Q: What does PBE0 give for Al on Hf's site next to Zr on Hf's site in HfO2 (Pca21)?
A: The pair binding energy (positive = bound) for Al(Hf)⁰ + Zr(Hf)⁰ → (Al(Hf)-Zr(Hf))⁰ is 0.01 eV and the pair binding energy (positive = bound) for Al(Hf)⁻ + Zr(Hf)⁰ → (Al(Hf)-Zr(Hf))⁻ is 0.02 eV.

Task: estimate the hybrid DFT (HSE06) result for the Ga–N complex (Ga(Zr)–N(O)) in monoclinic zirconium oxide (remark: Ga_Zr–N_O(+6) may not be converged; the host may rearrange around Ga_Zr(+1)).
Answer: pair binding energy (positive = bound) for Ga(Zr)⁺ + N(O)⁵⁺ → (Ga(Zr)-N(O))⁶⁺ 2.21 eV

Task: estimate the PBE0 result for a vacancy of O next to interstitial H in alpha-quartz SiO2 (P3221).
Answer: pair binding energy (positive = bound) for V(O)⁰ + H(i)⁺ → (V(O)-H(i))⁺ 0.83 eV and pair binding energy (positive = bound) for V(O)⁰ + H(i)⁻ → (V(O)-H(i))⁻ 0.70 eV

Q: What does hybrid DFT (HSE06) give for the Mg–Y complex (Mg(Hf)–Y(Hf)) in ordered Hf0.5Zr0.5O2 (Pc) (compositionally ordered alloy) (remark: the host may rearrange around Mg_Hf–Y_Hf(+1); Mg_Hf–Y_Hf can rearrange into a lower defect; the host may rearrange around Mg_Hf(+1); a lower state of Mg_Hf(+1) may be missing)?
A: The pair binding energy (positive = bound) for Mg(Hf)⁺ + Y(Hf)⁰ → (Mg(Hf)-Y(Hf))⁺ is 1.08 eV.